First-principles data

With DFT (PBE), we obtain for PbSi4CGe4 (space group R3m) a DOS within ~0.2 eV of EF of 0.235 states/eV per atom.